a single Al adatom on the Mo(110) surface was studied in r2SCAN+rVV10, where its nearest-neighbour distance to Mo at the saddle point for the most facile hop equals 2.54 Å, its Δz from the clean surface's topmost atom, at the saddle point of the hop with the lowest activation energy equals 2.03 Å, its QTAIM (Bader) charge at the saddle point of the lowest-barrier hop equals 0.58 e and its absolute Hirshfeld spin moment of the adatom at the saddle point of the easiest hop equals 0.00 Bohr magnetons.